Co2Cu4AgPt (Pmm2) | DFT (PBEsol) | net magnetization: 0.5 μ_B/atom
HfFe2 (Fd-3m), spins up-up-down-down | TM | net magnetization: 0.0 μ_B/atom; vs lab value: HfFe2 (MgCu2 type, Fd-3m): saturation moment per atom = 0.973 μB
FePb4S2Te3 (I4mm) | TASK | net magnetization: 0.4 μ_B/atom
HfMnCoPt (Pmmm) | GAM | net magnetization: 1.0 μ_B/atom
Hf2Ti2Cr3N7 (R3m), at 6 GPa | DFT (PBEsol) | net magnetization: 0.4 μ_B/atom
HfVO4 (I4_1md) | DFT (PBEsol) | net magnetization: 0.2 μ_B/atom
Fe2ZnSi (P4/mmm), +3% uniaxial strain along [001] | DFT (LDA) | net magnetization: 0.3 μ_B/atom
MnS (P6_3mc), on the lattice of MgS | hybrid DFT (HSE06) | net magnetization: 2.5 μ_B/atom